When SnSi7 (space group P-43m) is calculated with DFT-r2SCAN (remark: doubtful: it includes the strain energy of another functional's geometry), the ΔH_mix from the Fd-3m end members Sn and Si is 86.75 meV/atom.